DFT results

W7Ge2 (I4/mmm)
functional: r2SCAN
mass per unit volume: 16.96 g/cc
cohesion energy: 7.01 eV/atom
DOS at the Fermi level: 0.336 per eV per atom

monoclinic BaSrSn2Se4 (P2), Sb_Se
functional: the study of a defect (r2SCAN+rVV10, against HSE06's band edges, with one trapped carrier's self-interaction removed)
defect formation enthalpy at mid-gap E_F under the growth conditions most favourable to the defect: 0.52 eV